DFT results

Calculations on a cluster of 3 zinc atoms on an octahedrally coordinated (1T) SnS2 monolayer (lowest-energy structure found, unreacted with the surface) with rev-vdW-DF2 (remark: the same calculation in r2SCAN+rVV10 missed its lab check; the flat form isn't level) yield an energy per atom relative to the bulk metal of 0.49 eV and a binding energy per atom against free atoms (positive if bound) of 0.61 eV.
Calculations on a cluster of 2 Pd atoms on the bare ZrN(100) surface (lowest-energy structure found, unreacted with the surface) with r2SCAN+rVV10 (remark: this method missed its lab check; this method wrongly makes the bulk metal magnetic) yield an energy per atom relative to the bulk metal of 0.72 eV.
Calculations on Fe_4 cluster on 1L-MoTe2 (lowest-energy structure found, unreacted with the surface) with GGA-PBEsol (remark: the same calculation in r2SCAN+rVV10 missed its lab check; rests on an intact structure that is metastable against reacting with the surface; a cluster changed between flat and heaped in this method; the flat form isn't level) yield an energy per atom relative to the bulk metal of 2.33 eV, a binding energy per atom against free atoms (positive if bound) of 3.33 eV and an energy to split into adsorbed clusters of 2 and 2 atoms of 0.35 eV.
Calculations on a 6-atom Co cluster on α-cristobalite SiO2(101) with 4.9 Cl per nm² (lowest form found, unreacted with the surface) with rev-vdW-DF2 (remark: the same calculation in r2SCAN+rVV10 missed its lab check; rests on an intact structure that is metastable against reacting with the surface) yield an energy per atom relative to the bulk metal of 2.27 eV, a binding energy per atom against free atoms (positive if bound) of 2.90 eV, an energy to split into adsorbed clusters of 4 and 2 atoms of 4.64 eV and an energy to split into adsorbed clusters of 3 and 3 atoms of 4.84 eV.
Calculations on Au_3 on fully CH3-terminated Si(111) (one CH3 on each top Si atom) (lowest-energy structure found, unreacted with the surface) with rev-vdW-DF2 (remark: the same calculation in r2SCAN+rVV10 missed its lab check; may include a change of the surface itself; rests on an intact structure that is metastable against reacting with the surface) yield an energy per atom relative to the bulk metal of 1.82 eV and a binding energy per atom against free atoms (positive if bound) of 1.55 eV.
With rev-vdW-DF2, we obtain for Ru_2 on hydroxylated monoclinic HfO2(-111), terminal OH density 2.3 nm⁻², bridging OH density 2.3 nm⁻² (lowest-energy structure found, unreacted with the surface) (remark: the same calculation in r2SCAN+rVV10 missed its lab check; rests on an intact structure that is metastable against reacting with the surface) an energy per atom relative to the bulk metal of 3.68 eV and a binding energy per atom against free atoms (positive if bound) of 3.48 eV.
With RPBE, we obtain for a 4-atom Pd cluster on bare RuO2(110) (lowest form found, unreacted with the surface) (remark: the same calculation in r2SCAN+rVV10 missed its lab check; the slab's magnetism may be an artefact; this method wrongly makes the bulk metal magnetic) an energy per atom relative to the bulk metal of 0.96 eV.